Simulation summary

| Crystal | Symmetry | System | Functional | Remark | Result |
|---|---|---|---|---|---|
| MgZr3O | Pm-3m | point defect V(Mg)^×, 35 atoms per supercell | BEEF-vdW | - | computed occupied-unoccupied gap 0.000 eV |
| Y4IrIn | F-43m | point defect Pd(Ir), substituted fraction x = 1/4 | GGA-PBEsol | - | substitutional energy 0.16 eV |
| Na4MgSi2Se6 | C2 | point defect P(Si), substituted fraction x = 1/4 | r²SCAN | - | substitutional energy 2.05 eV |
| CsICl6 | R-3m | - | HSE | - | median energy of optical excitations 5.825 eV |
| VMoAs4 | Cm | (010) slab, slab thickness = 4.9 Å | r2SCAN+SOC | - | density of electronic states g(E) within roughly 0.2 eV on either side of the Fermi level 0.611 states/eV per atom |
| WTiC2 | P31m | point defect Mn(Ti) (3-fold site), substituted fraction x = 1/9 | BEEF-vdW | doubtful: it includes the strain energy of another functional's geometry | substitutional energy 0.97 eV |
| SrPdSi3 | I4mm | (100) slab, slab thickness = 10.7 Å | HSEsol | doubtful: it includes the strain energy of another functional's geometry | surface energy 0.96 J/m2 |
| Cs2SCl4Br2 | I4/mmm | (100) surface, 11.1 Å film | HSE | - | surface energy 0.09 J/m2 |
| CaSn2O3 | Pnma | nanosheet, layer number N = 1 | r2SCAN+D3(BJ) | - | E_vac − E_CBM 2.62 eV |
| KNaSrCaBr6 | R3 | - | r²SCAN | - | Debye temperature (elastic) 159.2 K |
| ordered HfS1.6Se0.4 | C2/m | nanosheet, layer number N = 1 | PET-MAD-S 1.6+D3(BJ) (machine-learned potential) | - | energy of cleavage 0.33 J/m2 |
| zinc-blende ZnTe | - | point defect Ta(Zn), substituted fraction x = 1/16 | PET-OMat-S+D3(BJ) (machine-learned potential) | - | substitutional energy 3.49 eV |
| Mg2ZrRh | F-43m | point defect In(Mg) (next to 4 Mg and 4 Zr), substituted fraction x = 1/16 | r²SCAN | - | density of electronic states g(E) within roughly 0.4 eV on either side of the Fermi level 0.754 states/eV per atom |
| Bi3AsS3 | P2_1/m | (010) slab, slab thickness = 6.2 Å | r2SCAN+D3(BJ) | - | E_vac − E_CBM 4.65 eV |
| MgS2 | Pa-3 | (110) slab, slab thickness = 8.6 Å | HSE | - | surface energy 0.76 J/m2 |
| Mo4SSe4Te3 | Cm | point defect S(Mo)^× (next to 2 Se and 4 Te), 24-atom cell, chemical potentials of the pure elements | MACE-MPA-0 (machine-learned potential) | doubtful: it includes the strain energy of another functional's geometry | E_form 3.12 eV |